Compound; Symmetry; Theory; Result
ZnGe(SO4)3; R3c, #161; r²SCAN with spin–orbit coupling; "energy separation of the spin-split valence bands 2 meV; spin-orbit-induced spin splitting in the conduction band 0.00 meV"
Sr2GaSnBi; Pmmn, #59; r²SCAN+rVV10; "DOS-weighted average of E − E_F over occupied Sn 5p states -1.84 eV; number of 6s electrons per bismuth atom in filled states 1.7; DOS-weighted average of E − E_F over occupied Bi 6s states -10.66 eV; number of 6p electrons per bismuth atom in filled states 4.4; DOS-weighted average of E − E_F over occupied Bi 6p states -1.79 eV"
Ba2Au2Bi3; C2/m, #12; r²SCAN+rVV10; "nearest-neighbour bond length d(Au–Bi) 2.98 angstrom; nearest-neighbour bond length d(Ba–Au) 3.44 angstrom"
Zr3RhPt2Zn2Al; Amm2, #38; r2SCAN; "elastic stiffness constant C11 163 GPa; elastic stiffness constant C12 144 GPa; elastic stiffness constant C13 146 GPa; elastic stiffness constant C22 234 GPa; elastic stiffness constant C23 122 GPa; elastic stiffness constant C33 228 GPa"